WC predicts that BaCu<sub>4</sub>Sb<sub>2</sub> (Cmmm, no. 65) has a mean density of states in a window of roughly ±0.2 eV centred on E<sub>F</sub> of 0.388 states/eV per atom.

r2SCAN+D3(BJ) predicts that GaClBr<sub>2</sub> (P1, no. 1) has a softest optical mode frequency at q = 0 (negative if unstable) of 70.00 cm-1.

hybrid DFT (HSE06) predicts that TiCu2Ge (P4/mmm) has a bulk modulus B<sub>0</sub> of 130 GPa.

BEEF-vdW gives Lu<sub>2</sub>RuP (Amm2, no. 38) an E<sub>f</sub> of -0.9 eV atom⁻¹.

r2SCAN+rVV10 predicts that HfFeNiSi2 (I-4m2) has a mean density of states in a window of roughly ±0.2 eV centred on E<sub>F</sub> of 0.471 states/eV per atom.

hybrid DFT (HSE06) gives W5Ag (Cmmm) (remark: doubtful: it includes the strain energy of another functional's geometry) an E<sub>f</sub> of 0.5 eV atom⁻¹.

DFT (PBEsol) gives lucabindiite (KAs<sub>4</sub>O<sub>6</sub>Cl) a calculated energy band gap of 3.3 eV.

DFT (PBEsol) gives TiRuNiAl (F-43m) a bulk modulus B<sub>0</sub> of 203 GPa.

r2SCAN+SOC predicts that W<sub>7</sub>Ge (Pm-3, no. 200) (cell parameters taken from V<sub>7</sub>Ge) has a mean density of states in a window of roughly ±0.2 eV centred on E<sub>F</sub> of 0.458 states/eV per atom.

DFT (PBEsol) gives AlGa<sub>4</sub>N<sub>3</sub>O<sub>3</sub> (Pmm2, no. 25) a volume per atom of 12 Å³ per atom.

DFT (r2SCAN) gives Au<sub>3</sub>ZnAl<sub>2</sub> (P4/mmm, no. 123) (cell parameters taken from Ni<sub>3</sub>ZnAl<sub>2</sub>) a (ρλ)_c of 9.784 10⁻¹⁶ Ω m².

As measured, LiZnAs (F-43m) has a band gap of 1.51 eV. hybrid DFT (HSE06) predicts that lithium zinc arsenide (P4/nmm, no. 129) has a calculated minimum direct band gap of 1.686 eV.

PBEsol0 predicts that Ag<sub>2</sub>GaAlS<sub>4</sub> (I-4, no. 82) has a calculated energy band gap of 3.3 eV.

DFT (r2SCAN) predicts that double perovskite NaBa<sub>2</sub>O<sub>6</sub>I has a volume per atom of 15 Å³ per atom.

HSE03 gives V<sub>2</sub>Co (I4/mcm, no. 140) a bulk modulus B<sub>0</sub> of 234 GPa.

GAM gives MgBe<sub>7</sub>S<sub>5</sub>Se<sub>3</sub> (P3m1, no. 156) a volume per atom of 17 Å³ per atom.